{"compound": "N dangling bond with three Al back bonds close to the interface of Al2O3 on (0001) Al0.25Ga0.75N", "system": "1.3 Å into the Al0.25Ga0.75N from its (000-1) nitrogen-face interface with Al2O3 (interface 2)", "method": "HISS", "remark": "one site in one model; the same calculation in HSE06 failed its lab check on Si and SiC", "thermodynamic charge transition level ε(+1/0) referenced to the Al0.25Ga0.75N valence band maximum [eV]": 1.19, "thermodynamic charge transition level ε(0/-1) referenced to the Al0.25Ga0.75N valence band maximum [eV]": 1.97}
{"compound": "N DB with two Al back bonds and one Ga back bond near the SiO2/Al0.25Ga0.75N interfaces on the polar faces", "system": "1.0 Å into the Al0.25Ga0.75N from its (000-1) nitrogen-face interface with SiO2 (interface 2)", "method": "HISS", "remark": "one site in one model; the same calculation in HSE06 failed its lab check on Si and SiC", "thermodynamic charge transition level ε(0/-1) referenced to the Al0.25Ga0.75N valence band maximum [eV]": 2.23}
{"compound": "N DB with two Si back bonds and one Al back bond near the Si3N4/Al0.25Ga0.75N interfaces on the polar faces", "system": "1.1 Å into the amorphous Si3N4 from interface 1, the metal face, (0001), of Al0.25Ga0.75N against Si3N4", "method": "HISS", "remark": "one site in one model; the carrier is trapped on other atoms nearby; the same calculation in HSE06 missed its lab check", "thermodynamic charge transition level ε(0/-1) referenced to the Al0.25Ga0.75N valence band maximum [eV]": 1.54}
{"compound": "V_N near the interface of coherently strained Al0.25Ga0.75N on GaN(0001)", "system": "interface 2: N-polar GaN(000-1) against Al0.25Ga0.75N, site 6.2 Å into GaN with 4 Ga neighbours", "method": "HSE06", "remark": "one site in one model; a metastable level; this method missed its lab check", "thermodynamic charge transition level ε(+2/+1) referenced to the Al0.25Ga0.75N valence band maximum [eV]": 0.56, "E_c − E(+2/+1), Al0.25Ga0.75N [eV]": 3.15}